Calculated properties

Task: estimate the r²SCAN result for the (001) surface of Mo5GeB2 [I4/mcm] (remark: on the Mo side of (001), next to Mo).
Answer: r2SCAN E_act for NH3_ads dissociation 0.81 eV, r²SCAN co-adsorption energy of adjacent NH3 fragments -1.96 eV and NH3 dissociation TS energy (r2SCAN) -0.328 eV

Task: estimate the r²SCAN result for the (110) surface of MnGa4 [Im-3m] (remark: on (110), N next to Ga, H to Ga and Mn).
Answer: r2SCAN E_act for NH3_ads dissociation 1.14 eV, dissociative adsorption barrier of gas-phase NH3 (r2SCAN) 0.61 eV and NH3 dissociation TS energy (r2SCAN) 0.607 eV

Q: What does r²SCAN give for the (010) surface of ZrBi [Cmcm] (remark: on (010), next to Zr)?
A: The r2SCAN E_act for NH3_ads dissociation is 0.66 eV, the r²SCAN co-adsorption energy of adjacent NH3 fragments is -2.75 eV and the NH3 dissociation TS energy (r2SCAN) is -0.614 eV.